Calculated properties

gaseous SiF2ClI⁻ (doublet, anion of: chlorodifluoroiodosilane) was studied in ωB97X-D3(BJ), where its vibrational zero-point energy equals 0.200 eV, its lowest harmonic vibrational frequency equals 91 cm^-1 and its highest harmonic vibrational frequency equals 842 cm^-1.
Within r²SCAN, an O atom (bonded to 1 In, 2 Ga and 1 Zn; 2.69 Å from the defect) at an O vacancy holding one H (charge -1; as H on metal; the missing O was bonded to 2 Ga and 1 Zn; nearest metals Ga at 1.9 Å, Zn at 2.1 Å, Ga at 2.7 Å, Ga at 3.1 Å and Zn at 3.4 Å) in amorphous InGaZnO4 (remark: not checked against measurements; a learned potential made the glass; it may ionize in a larger cell; metals trap two of the electrons, and in HSE06 such forms are almost never as stable as charge +1; without the cell's charged background, about 0.2 eV higher per unit of positive charge; with the core hole its sign may differ) is found to have an initial-state chemical shift of the O 1s binding energy from its mean in the defect-free film of 0.42 eV and an O 1s binding energy shift without final-state effects, relative to the same atom in the absence of the defect of 0.09 eV.
Within r²SCAN, Ga substituting for Ir at the (111) coherent twin boundary in Ir [No. 225] (remark: this method missed its lab check) is found to have a Δγ per 1% of sites (dilute random solution estimate) of -6.9 mJ/m².
the dissociation of adsorbed CH3C(CH2)CHC(CH3)CH2O into adsorbed CH3C(CH)CHC(CH3)CH2O and H on Ru(0001) was studied in rev-vdW-DF2, where its d_TS(C-H), breaking bond equals 1.55 angstrom, its abs(ν_imag) at the TS, rigid slab equals 850 cm^-1, its q_Bader(ads) at the TS equals -1.04 e and its ZPVE correction to the forward barrier height equals -0.13 eV.
Within LDA, polar orthorhombic (Pca21) HfO2 with Ba on 3.12% of the cation sites and compensating vacancies on 1.56% of the O sites (stress-free, one quasi-random Hf31BaO63 cell, uniform polarization reversal with oxygen crossing the cation planes, through Pbcm) (remark: the same calculation in r2SCAN+rVV10 missed its lab check; real films switch at far lower fields) is found to have an E_c (intrinsic, max. path slope, forward) of 21.4 MV/cm and an intrinsic coercive field for backward switching, from the steepest slope of the energy path of 19.5 MV/cm.
Within r2SCAN+rVV10, an unsupported 5-cation-layer HfO2 (101) slab cleaved from the tetragonal P42/nmc phase (H2O adsorbed on both surfaces at 2 per 45 Å² each, indexed to lattice parameters 3.6, 3.6 and 5.2 Å) (remark: not checked against measurements; it may have no barrier to the lower form; only metastable) is found to have a surface stress σ_s parallel to the 7.13 Å side of the cell (+ tensile, − compressive) of -0.15 N/m, a diagonal component of the surface stress tensor perpendicular to the 7.13 Å lattice vector (tension taken as positive) of -1.00 N/m and a magnitude of the surface stress f_xy (x along the 7.13 Å cell edge) of 0.92 N/m.
Technetium at a substitutional site in Ge (at the measured lattice, charge -1, atom: Ge with 1 Tc at 2.38 Å and 3 Ge at 2.46 Å, 2.4 Å from the defect) was studied in r2SCAN ΔSCF (remark: such values missed their lab check; one k-point can split like atoms by about 0.3 eV), where its E_B(Ge 2p) − E_B(Ge 2p, perfect crystal) equals -0.76 eV, its initial-state component of the germanium 2p XPS chemical shift, referenced to the defect-free host equals -0.73 eV and its ΔE_B(Ge 2p) due to final-state effects (vs. the pristine host) equals -0.03 eV.
NF2/α-cristobalite SiO2(101), single-silanol density 4.9 nm⁻² (associative (non-dissociative) adsorption at 0.61 nm⁻²) was studied in ωB97M-V//r2SCAN+rVV10 (remark: the same calculation in r2SCAN+rVV10 missed its lab check; at best metastable, as a reacted form is lower in r2SCAN+rVV10), where its E_slab+ads − E_slab − E_ads,free equals -0.17 eV.
Within B2GP-PLYP-D3(BJ)//ωB97X-D3(BJ), the gas-phase dissociative ionization e⁻ + PH2(OEt) → PH2 + OEt⁺ (rearranged) + 2 e⁻ (remark: not checked against measurements) is found to have a 0 K thermochemical limit for the reaction of 9.63 eV.
the Si adatom on Rh/Si-terminated MnP-type RhSi(101) (top atoms shifted to the lowest form found in the cut's own cell) was studied in RPBE (remark: the same calculation in r2SCAN missed its lab check on pure metals' adatoms), where its migration energy E_m for motion along [010] equals 0.34 eV, its sum of formation and migration energies for diffusion along [010], stoichiometric composition at 300 °C equals 1.25 eV and its migration barrier along [010] relative to the lowest metastable state on the path equals 0.06 eV.
One oxygen atom captured by a single vacancy in Au [No. 225] (equilibrated vacancies, P_H2O = P_H2 = 1 bar, provided no compound phase forms) was studied in r2SCAN+rVV10 on rescaled r2SCAN geometries (remark: not checked against measurements), where its common logarithm of the equilibrium O-to-host atom ratio in solid solution at 100 °C equals -48.7, its common logarithm of the equilibrium O-to-host atom ratio in solid solution at 400 °C equals -27.3 and its common logarithm of the equilibrium O-to-host atom ratio in solid solution at 800 °C equals -17.2.
Within r2SCAN on r2SCAN+rVV10 geometries, a C atom (in C6H5S; bonded to H and 2 C, and to W of the surface; C-C 1.44 to 1.47 Å, C-surface W 2.20 Å; one of 2 alike) of reacted PhSH (split into C6H5S (on W) and H (on W)) on W(110) (clean surface) (areal coverage of 0.88 per square nanometer) (remark: other products may be lower) is found to have a ground-state partial charge on C from Bader analysis of -0.15 e, a Bader charge of C with the core hole (hole charge included) of -1.27 e and an extra electrons in the adsorbate's Bader volumes with the core hole relative to the ground state (overestimate of charge transfer) of 0.87.
Within r²SCAN, W at the Σ11 (332) symmetric tilt grain boundary about [1-10] in bcc Mo (substitutional at a Mo site 1.9 Å from the GB plane, one solute per 0.93 nm²) (remark: this method missed its lab check) is found to have a segregation energy relative to a substitutional site in bulk Mo (negative = favorable segregation) of 0.07 eV.
solid Zr(C14H20OSi2)Br2 (C14H20OSi2 has SMILES C[Si](C)(O[Si](C)(C)[c-]1cccc1)[c-]1cccc1) (P21/c molecular crystal with 4 formula units in the primitive unit cell) was studied in r2SCAN+rVV10//rev-vdW-DF2 (remark: the same calculation in rev-vdW-DF2 missed its lab check on differences between like compounds), where its static-lattice sublimation energy equals 144.2 kJ/mol and its subl. enthalpy (298 K, ΔE_static − 2RT approximation) equals 139.2 kJ/mol.
Within ωB97M-V//ωB97X-D3(BJ), gas-phase fragmentation of the TiF4⁻ anion to TiF3⁻ and atomic fluorine (remark: not checked against measurements) is found to have a 0 K dissociation energy of 6.26 eV.
Within rev-vdW-DF2 on r2SCAN+rVV10 geometries, one tungsten atom on an unsupported 1H-MoS2 monolayer with a pair of sulfur vacancies stacked directly above one another in the two faces (remark: the same calculation in r2SCAN+rVV10 missed its lab check) is found to have a binding energy at the global-minimum site with respect to the free atom, positive if bound of 5.72 eV, a transition-state energy for penetration relative to the free atom of -2.89 eV, a lowest-energy-site energy with respect to an adatom on the pristine monolayer of -3.58 eV and a saddle-point energy for permeation through the sheet, relative to an adatom on the pristine sheet of -0.75 eV.
interstitial H in amorphous In-Ga-Zn oxide (In:Ga:Zn = 1:3:2) was studied in HSE (remark: a learned potential made the glass; not checked against measurements; leaves out levels buried in the valence band; some of its traps are shallow in r2SCAN, and may ionise in a larger cell), where its standard deviation over sites of the filled Kohn-Sham defect level (charge -1, as a hydroxyl beside two trapped electrons) equals 0.48 eV.
Within ωB97X-D3(BJ), the transition state of the gas-phase reaction CoCp(CO) + SiH3NHSiH3 → CoH(N(SiH3)2)Cp(CO) (triplet path; second reactant: a molecular model of an imide bridge; surface modeled: silicon nitride) is found to have a length of the breaking H–N bond of 1.71 angstrom, a MBO(H–N) for the breaking bond of 0.15, a r_Co–H (forming bond) of 1.47 angstrom, a forming-bond Co-H Mayer BO of 0.69, a r_Co–N (forming bond) of 1.93 angstrom and a forming-bond Co-N Mayer BO of 0.71.
Within transition-state theory on HSE06-D3(BJ)//r2SCAN+rVV10, the reaction O-H* + MoO2Cl2 → O-MoO2Cl* + HCl at a full inhibitor layer of isopropanol (bound by iPrOH + OH* → C3H7O* + H2O; 3.6 per nm²) on amorphous Al2O3 with 7.2 OH per nm² (1.11 nm² cell, gas at 10 Pa) (remark: not checked against measurements; one patch of a glass that a learned potential made; the slab has a lower form; with estimated vibrations) is found to have an Arrhenius activation energy of the reaction from the adsorbed state at 400 °C of 0.65 eV, a base-10 logarithm of the unimolecular rate constant from the adsorbed state in s⁻¹ at 400 °C of 8.4, a base-10 logarithm of the reverse rate coefficient in s⁻¹ at 400 °C of 11.8 and a log10 of the reactive uptake coefficient at 400 °C of -5.9.
H3PO4 attack on a Ga(OH)2(H2O)-AsH2 cluster representing GaAs with Ga–As bond rupture in aqueous medium (explicit solvation by 4 further H2O, 1 mol dm⁻³ etchant, mechanism in which the metal first coordinates the new ligand) was studied in PBE0-D3(BJ)/SMD//B3LYP-D4 (remark: this method missed its lab check; includes the metal's uptake of water; the metal may hold too few waters), where its Gibbs free energy of the reactant complex relative to the separated reactants at 25 °C equals -30.9 kJ/mol, its Gibbs free energy change at 25 °C from the separated reactants to transition state 1 (Ga-O bond-forming step) equals 7.4 kJ/mol, its ΔG of the first intermediate (bond unbroken, new non-aqua ligand on the metal) vs. separated reactants at 25 °C equals -45.0 kJ/mol, its TS2 free energy vs. free reactants (2 H transfers, 25 °C) equals 25.6 kJ/mol, its relative free energy of the bond-intact second intermediate bearing a new non-aqua ligand on the metal (25 °C, sum of isolated reactants set to zero) equals -11.5 kJ/mol and its Gibbs free energy of TS3 (Ga-As bond cleavage) relative to the separated reactants at 25 °C equals 0.9 kJ/mol.
the reaction HF* → F* + H* on Mo/Si-terminated tetragonal MoSi2(110) was studied in rev-vdW-DF2 (remark: not checked against measurements), where its surface reaction energy ΔE, each adsorbate in its own cell equals -0.93 eV.
Cobalt substituting for carbon in 3C-SiC (q = +1, off-site relaxation to a geometry resembling Co_i + neighboring vacancy, w/o free-carrier scattering) was studied in HSE06 (partly with r2SCAN force constants) + T-matrix and Boltzmann transport (remark: the same calculation in r2SCAN missed its lab check on dopants that give free carriers; the defect's scattering is probably a little low; may not be converged in the phonon mesh; rough, as it's largely extrapolated to long waves; from a small supercell, whose images affect the defect strongly; rough, as a distortion around the defect is nearly unstable), where its κ_L at 300 K with 1 × 10²¹ defects/cm³ equals 48.1 W/mK.
a single Mo adatom on Cu(111) with Ge in a quarter of its top layer was studied in transition-state theory on RPBE with r2SCAN+rVV10's prefactor (remark: not checked against measurements; the added element's arrangement is assumed), where its hopping rate per path in the easiest direction at 25 °C equals 1.7e+10 s⁻¹ and its hopping rate per path in the easiest direction at 100 °C equals 4.5e+10 s⁻¹.
A C atom (in C4H12HfO4; bonded to 3 H and O; C-O 1.39 Å; one of 3 alike) of reacted Hf(OMe)4 (turned into C4H12FHfO4 (with F from the slab, on Si)) on β-Si3N4(0001) with 6.0 F and 6.0 NH per nm² (coverage 0.67 per nm²) was studied in HSE06 ΔSCF on r2SCAN+rVV10 geometries (remark: its lab check passed, but had no case like this; other products may be lower), where its C 1s BE (vs. E_vac of the adsorbate-free surface, one-point calibration to experiment) equals 291.39 eV.
Within r2SCAN+rVV10, a vacuum-separated ZrO2 (011) slab containing 8 cation planes and constructed from the non-centrosymmetric orthorhombic structure (space group Pca2_1) (top and bottom surfaces each with 1 adsorbed NH3 per 38 Å² cell, polar direction c) (remark: not checked against measurements; it may have no barrier to the lower form; only metastable) is found to have a layer-resolved ECoN, cation layer 1 from the positive (P+) polar surface of 5.8, a layer-resolved ECoN, cation layer 2 from the positive (P+) polar surface of 6.9, a layer-resolved ECoN, cation layer 3 from the positive (P+) polar surface of 6.3, a layer-resolved ECoN, cation layer 4 from the positive (P+) polar surface of 6.4, a layer-resolved ECoN, cation layer 5 from the positive (P+) polar surface of 6.3 and a layer-resolved ECoN, cation layer 6 from the positive (P+) polar surface of 6.6.
The reaction H(surface) + 1/2 F2(g) → F(surface) + 1/2 H2(g) on 2×1-reconstructed Si0.5Ge0.5(100) surface, one H per dimer atom, after 0.8 H per square nanometre are replaced by F (in-plane supercell area: 1.23 nm2) was studied in HSE06//r2SCAN+rVV10 (remark: r2SCAN+rVV10 missed its lab check on metals; one random arrangement of the alloy), where its mean reaction energy between zero coverage and this coverage equals -3.75 eV.
Within r2SCAN + Boltzmann transport with a constant mean free path, Ru3Sn7 [No. 229] (structure optimized with r2SCAN) (remark: not checked against measurements) is found to have a [ρ(B) − ρ(0)]/ρ(0) (orbital, B ⊥ J, mean of three axes, Bλ = 100 T nm) of 5.1 %, a [ρ(B) − ρ(0)]/ρ(0) (orbital, B ⊥ J, mean of three axes, Bλ = 1000 T nm) of 120 %, an orbital contribution to the longitudinal magnetoresistance at Bλ = 100 T nm, averaged over x, y and z of 3.2 % and an orbital contribution to the longitudinal magnetoresistance at Bλ = 1000 T nm, averaged over x, y and z of 39 %.
Within LC-ωPBE-D3(BJ)/SMD//B3LYP-D4, the aqueous cleavage of the Si-C bond of Si(OH)3-CH2OH (a cluster model of a low-k film, as made or after a plasma) by HF (3 additional explicit water molecules, 1 M etchant, associative mechanism) (remark: this method missed its lab check) is found to have a Gibbs free energy of the reactant complex relative to the separated reactants at 25 °C of 21.9 kJ/mol, a Gibbs energy change at 25 °C on going from the separated reactants to transition state 1 (Si-F formation accompanied by 3 H transfers) of 62.3 kJ/mol, a free energy of the adduct intermediate relative to the isolated reactants at 25 °C of 23.4 kJ/mol, a Gibbs free energy change from the separate reactants to transition state 2 (Si–C bond rupture with 4 H transfers) at 25 °C of 153.7 kJ/mol and a Gibbs free energy of the product complex relative to the separated reactants at 25 °C of -107.8 kJ/mol.
monoclinic (P21/c) Hf0.5Zr0.5O2 with Ba on 3.12% of the cation sites and compensating vacancies on 1.56% of the O sites (clamped to the polar phase's (111) plane at +1% biaxial strain, in its own lowest orientation, one quasi-random Zr16Hf15BaO63 cell) was studied in r²SCAN (remark: not checked against measurements), where its theoretical band gap (counting any defect levels) equals 4.31 eV.
The reaction HfCl4 → HfCl3* + Cl* (dissociative adsorption) on clean InAs(110) (1.57 nm² simulation cell) was studied in rev-vdW-DF2//r2SCAN+rVV10 (remark: not checked against measurements), where its pre-reaction adsorption energy, negative when bound equals -0.96 eV and its overall reaction energy, from the separated reactants to the product equals -0.55 eV.
the dissociation of adsorbed NH2 into adsorbed NH and H on Rh(111) was studied in optB88-vdW//rev-vdW-DF2 (remark: not checked against measurements), where its surface reaction energy ΔE, each adsorbate in its own cell equals -0.22 eV.
free-standing monolayer 1H-WS2 with two S vacancies, one in each face and as close as they can be (79-atom supercell of the sheet) was studied in HSE06+rVV10 on r2SCAN+rVV10 geometries, where its highest occupied eigenvalue aligned to the vacuum level equals -6.19 eV and its lowest unoccupied eigenvalue aligned to the vacuum level equals -4.34 eV.